Calculated properties

Crystal, Symmetry, Theory, Result
tetragonal HfNbCu2Sn4, No. 99, DFT-r2SCAN, elastic constant (C11) 184 GPa; elastic constant (C12) 87.6 GPa; elastic constant (C13) 78.8 GPa; elastic constant (C33) 159 GPa; elastic constant (C44) 45.6 GPa; elastic constant (C66) 82.5 GPa
rhombohedral La8As5S3, No. 166, r²SCAN+rVV10, elastic constant (C11) 134 GPa; elastic constant (C12) 41.0 GPa; elastic constant (C13) 56.4 GPa; elastic constant (C33) 116 GPa; elastic constant (C44) 62.5 GPa; elastic constant (C14) -22.3 GPa